Co3Ga2Al2 in R-3m was studied in r²SCAN, where its formation energy from the elements equals -0.33 eV per atom.

MgCdZnSe2S in P21 was studied in PBE0-1/3 (remark: doubtful: it includes the strain energy of another functional's geometry), where its relative energy vs. C2 ordering equals -1.679 meV/atom.

H3Se2 in P1 was studied in HSE06+D3, where its cell length b equals 5.659 Å, its unit-cell edge length c equals 7.888 Å, its mass density equals 2.804 g/cm3, its average nearest-neighbour interatomic distance equals 1.473 Å, its minimum distance from Se to its nearest neighbors equals 1.467 Å and its longest Se–neighbour distance in the first coordination sphere equals 1.479 Å.

SrCu2GeTe4 in I-42m was studied in PBEsol+D3, where its theoretical band gap equals 0.00 eV.

Within GLLB-SC, B7As3Sb4 in R3 is found to have an electron band mass of 0.30 m₀.

Within SevenNet-0 (machine-learned potential), Mo8Co in I4/mmm is found to have a min. optical phonon freq. at Γ (imag. as negative) of 80.40 cm⁻¹.

Within PBEsol, Pd4Ag in R-3m is found to have an average volume per atom of 14.9 Å3/atom.

Within PET-OMat-S (machine-learned potential), SnPt2SeS2 in C2/m (remark: without LO-TO splitting) is found to have an ω_max(Γ) of 352 cm⁻¹.

tetradymite-type Bi2Te2Se in R-3m (+1.5% uniaxial strain along [11-20]) was studied in r²SCAN+D3(BJ), where its average volume per atom equals 33.1 Å3/atom.

Within LDA, Ti3Mo in I4/mmm (remark: doubtful: the average over energy may be far from the value at the Fermi level itself, and can even change the other way) is found to have an average DOS within approximately ±0.2 eV of the Fermi level of 1.517 states/eV per atom.

Within PBEsol, Ni2AgSn in Ama2 is found to have a min. optical phonon freq. at Γ (imag. as negative) of 47.05 cm⁻¹.

InGa4AlN6 in P3 (-1.5% uniaxial strain along [0001], other dimensions held) was studied in HSE06, where its theoretical min. direct gap equals 3.110 eV and its median of the energy distribution of optical transitions equals 9.068 eV.